Simulation summary

BaTlO6I [P312], F substituting for O, 1 in 18 by r2SCAN -> net spin moment of the cell 1 μB, largest spin moment on one atom 0.227 μB
AgMg6Rh [I4/mmm, no. 139], neutral V(Ag), 72-atom supercell, referenced to the pure elements by PET-OMat-S (machine-learned potential) -> formation energy 0.49 eV
MoP4Ta2W [P-6m2, no. 187], (11-20) face, 8.1 Å thick film by HISS -> density of states within about 0.2 eV of the Fermi level 0.525 states/eV per atom
ordered GaP0.875As0.125 [P1, no. 1], neutral As(P) (site 4 of 7), 32-atom supercell, referenced to the pure elements by GAM (remark: doubtful: it includes the strain energy of another functional's geometry) -> formation energy 0.34 eV